Simulation summary

With r2SCAN, we obtain for Li2FeTe2 in P-4m2 (-1% biaxial strain in the (001) plane) (remark: not the ground state) a calculated band gap of 0.00 eV.
Calculations on trigonal AlScIn4N6 in P3m1 (pressure: 10 GPa) with LDA yield a cell volume per atom of 13.4 Å³ per atom.
Calculations on Li2TaNbO6 in R3 (+1.5% biaxial strain in the (0001) plane, other dimensions held) with HSE06@PBE yield a calculated minimum direct band gap of 5.415 eV.
Calculations on hexagonal SiO2 in P6_222 with r2SCAN+D3(BJ) yield an electron effective mass m* of 0.52 m0. In the lab, SiO2 (amorphous) shows an electron mass of 0.5 m_e (film, tunnelling effective mass, thermally grown thin oxide, Fowler-Nordheim tunnelling).
With PBEsol, we obtain for orthorhombic NiPtSi2 in Pmc2_1 (+1.5% shear, axes [100] and [010]) a mean NN distance of 2.315 angstrom, a distance from silicon to the closest atom in its first coordination shell of 2.291 angstrom and a largest Si–ligand distance in the first coordination shell of 2.764 angstrom.
With PBEsol, we obtain for HfNiSi in F-43m (+2.25% uniaxial strain along [001], other dimensions held) a lowest zone-center optical phonon frequency (negative if imaginary) of 235.0 1/cm.
With PBE+D3, we obtain for Mg2HgZnS4 in P4mm (remark: doubtful: it includes the strain energy of another functional's geometry) an E_form of -0.91 eV per atom.
With PBE, we obtain for tetragonal TaLaO4 in P-4m2 a calculated minimum direct band gap of 2.564 eV.
With EAM (force field), we obtain for orthorhombic TaTi in Cmmm (under uniaxial strain of -1.2% in the [100] direction) a cell volume per atom of 17.8 Å³ per atom.
Calculations on trigonal NbZrHfN3 in P3m1 with PBE yield an E_form of -1.45 eV per atom.
Calculations on MnS in P63/mmc with PBEsol yield a unit-cell parameter c of 5.723 angstrom and a calculated density of 5.242 g/cm3. As measured, MnS (Fm-3m) has a density of 3990 kg/m³ (298 K).
With PBE, we obtain for trigonal ordered Mg0.5Zn0.5O in P3m1 (+2.4% (0001) biaxial strain) an a-axis length of 3.379 angstrom, a unit-cell parameter c of 5.063 angstrom, a calculated density of 4.035 g/cm3, a mean NN distance of 2.014 angstrom, a distance from zinc to the closest atom in its first coordination shell of 2.021 angstrom and a largest Zn–ligand distance in the first coordination shell of 2.026 angstrom.
Calculations on trigonal WSSe in P-3m1 with GFN1-xTB (tight binding) yield a cell volume per atom of 17.9 Å³ per atom.
With PBE+D3(BJ), we obtain for monoclinic MoWS2Se2 in Cm (under uniaxial strain of +0.8% in the [010] direction) a ΔE vs. the undeformed cell of 0.687 meV per atom and a uniaxial tensile stress (negative in compression) of 1.565 GPa.
Calculations on monoclinic ordered TiGe0.5Si1.5 in C2 with MS2 (remark: doubtful: it includes the strain energy of another functional's geometry) yield an E_form of -0.44 eV per atom.
With PBEsol, we obtain for zinc-blende ZnS in F-43m (under uniaxial strain of -1% in the [111] direction) a calculated minimum direct band gap of 2.061 eV. In the lab, unstrained ZnS (cubic, F-43m) shows a band gap of 3.68 eV (298 K).
Calculations on trigonal AlBN2 in P3m1 (-1.2% (0001) biaxial strain) with PBE yield a lattice strain Δd/d0 of the (0001) planes of 0.406 %.
Calculations on rhombohedral HfCaH6 in R-3m with PBE yield an average DOS within approximately ±0.2 eV of the Fermi level of 0.055 states/eV per atom.
Calculations on orthorhombic SnHfS4 in Imma with MACE-MPA-0 (machine-learned potential) yield a lowest zone-center optical phonon frequency (negative if imaginary) of 48.03 1/cm.
Calculations on rhombohedral Si6C in R3m (under uniaxial strain of -1.5% in the [11-20] direction) with PBE yield an average DOS within approximately ±0.4 eV of the Fermi level of 0.098 states/eV per atom.
Calculations on orthorhombic AgCoGe2 in Pmn2_1 with PET-OMat-S (machine-learned potential) yield a cell volume per atom of 16.9 Å³ per atom.
Calculations on WC-type TaN with rev-vdW-DF2 yield a lowest zone-center optical phonon frequency (negative if imaginary) of 519.3 1/cm.
Calculations on BiSbSe3 in R3m with r2SCAN (remark: doubtful: it includes the strain energy of another functional's geometry) yield an E_form of -0.33 eV per atom.
Calculations on trigonal Al5InP6 in P3m1 (keeping the InAl5As6 lattice) with r2SCAN yield a calculated band gap of 1.71 eV.